{"compound": "rhombohedral PtTe (0001) surface", "space_group": "R-3m, #166", "method": "RPBE", "DFT-RPBE adsorption energy E_ads of O [eV]": 2.08}
{"compound": "tetragonal SnPd7Si2 (001) surface", "space_group": "I4/mmm, #139", "method": "RPBE", "DFT-RPBE adsorption energy E_ads of O [eV]": 1.27, "CO adsorption energy using the revised PBE functional of Hammer, Hansen and Nørskov [eV]": -0.95, "relative adsorption energy Ead(O) − Ead(CO) at the RPBE level [eV]": 2.22}
{"compound": "tetragonal Pd4LiGeSi (001) surface", "space_group": "P4/mmm, #123", "method": "RPBE", "DFT-RPBE adsorption energy E_ads of O [eV]": 0.06, "CO adsorption energy using the revised PBE functional of Hammer, Hansen and Nørskov [eV]": -0.61, "relative adsorption energy Ead(O) − Ead(CO) at the RPBE level [eV]": 0.67}
{"compound": "tetragonal InAu3AgPd5 (001) surface", "space_group": "P4/nmm, #129", "method": "RPBE", "DFT-RPBE adsorption energy E_ads of O [eV]": 2.60, "OH adsorption energy using the revised PBE functional of Hammer, Hansen and Nørskov [eV]": 1.04, "relative adsorption energy Ead(O) − Ead(OH) at the RPBE level [eV]": 1.56}
{"compound": "cubic RuMo3", "space_group": "Pm-3n, #223", "system": "slab: large", "method": "RPBE", "remark": "−2.08 eV on another face", "DFT-RPBE adsorption energy E_ads of O [eV]": -1.40}
{"compound": "Ta4Ag", "space_group": "C2/m", "system": "(001) surface, slab: large", "method": "RPBE", "DFT-RPBE adsorption energy E_ads of O [eV]": 1.97}
{"compound": "Ni3Rh2Pt4Ag2", "space_group": "R-3m", "system": "(0001) surface, slab: large", "method": "RPBE", "DFT-RPBE adsorption energy E_ads of O [eV]": 2.48, "OOH adsorption energy using the revised PBE functional of Hammer, Hansen and Nørskov [eV]": 4.42, "relative adsorption energy Ead(O) − Ead(OOH) at the RPBE level [eV]": -1.93}
{"compound": "Sc2Hf8Sn2N9", "space_group": "R-3m", "system": "(0001) surface, slab: large", "method": "RPBE", "DFT-RPBE adsorption energy E_ads of O [eV]": 1.50}
{"compound": "orthorhombic Ni4Li2GeSi (001) surface", "space_group": "Pmmn, #59", "method": "RPBE", "DFT-RPBE adsorption energy E_ads of O [eV]": -0.22, "CO adsorption energy using the revised PBE functional of Hammer, Hansen and Nørskov [eV]": -1.55, "relative adsorption energy Ead(O) − Ead(CO) at the RPBE level [eV]": 1.32}
{"compound": "rhombohedral Cu3AsTe3Se (0001) surface", "space_group": "R3m, #160", "method": "RPBE", "DFT-RPBE adsorption energy E_ads of O [eV]": 1.51}
{"compound": "CsTa6Si6N15F", "space_group": "P-6", "system": "(0001) surface, slab: large", "method": "RPBE", "remark": "relaxed again to a c axis 15% longer than its try's", "DFT-RPBE adsorption energy E_ads of O [eV]": 3.19}
{"compound": "Co9Ge2Si", "space_group": "Immm", "system": "(123) surface, slab: large", "method": "RPBE", "DFT-RPBE adsorption energy E_ads of O [eV]": 0.07}
{"compound": "L12 Al3Sc (111) surface", "method": "RPBE", "DFT-RPBE adsorption energy E_ads of O [eV]": -1.76}
{"compound": "hexagonal AuPd3 (0001) surface", "space_group": "P63/mmc, #194", "method": "RPBE", "DFT-RPBE adsorption energy E_ads of O [eV]": 1.42, "OH adsorption energy using the revised PBE functional of Hammer, Hansen and Nørskov [eV]": 0.98, "relative adsorption energy Ead(O) − Ead(OH) at the RPBE level [eV]": 0.44}
{"compound": "orthorhombic Ir3Na2O9 (010) surface", "space_group": "Cmcm, #63", "system": "slab: large", "method": "RPBE", "remark": "relaxed again to a b axis 6% longer than its try's", "DFT-RPBE adsorption energy E_ads of O [eV]": 2.96, "OOH adsorption energy using the revised PBE functional of Hammer, Hansen and Nørskov [eV]": 3.80, "relative adsorption energy Ead(O) − Ead(OOH) at the RPBE level [eV]": -0.84}
{"compound": "CuPt7Sn8Te8", "space_group": "P1", "system": "(001) surface", "method": "RPBE", "DFT-RPBE adsorption energy E_ads of O [eV]": 0.66, "CO adsorption energy using the revised PBE functional of Hammer, Hansen and Nørskov [eV]": -0.60, "relative adsorption energy Ead(O) − Ead(CO) at the RPBE level [eV]": 1.26}